Computed values

| formula | symmetry | functional | remark | ΔHf [eV per atom] | experiment |
|---|---|---|---|---|---|
| La3Pd2 | I4/mmm | DFT (PBEsol) | - | -0.54 | - |
| arsenic pentasulfide | C2/m, no. 12 | rev-vdW-DF2 | doubtful: the reference from which the result counts may be unsound | -0.08 | As2S5 (phase not stated): formation enthalpy -35 kcal/mol (298 K) |